[DFT-r2SCAN] Y₂AsSe in P4/mmm, tetragonal: bulk modulus = 84 GPa
[r2SCAN+rVV10] CaAgTeBr in R3̄m, rhombohedral: electron density of states mass = 0.30 m_e, effective density of conduction states at 300 K = 4.1e+18 per cm³, distance to the next conduction band = 0.73 eV, hole mass = 1.3 m_e, hole density of states mass = 2.6 m_e, effective density of valence states at 300 K = 1e+20 per cm³
[DFT-HSE06] Na₂CoCl₂F₂ in C2/m, monoclinic: computed least direct gap = 4.70 eV
[DFT-r2SCAN] ordered Mg₀.₅Zn₂.₅Au₂ in C2/m, monoclinic: absorption of a small sphere in water (400 to 700 nm) = 10 μm²/μm³, absorption of a small sphere in water (700 to 1350 nm) = 2.2 μm²/μm³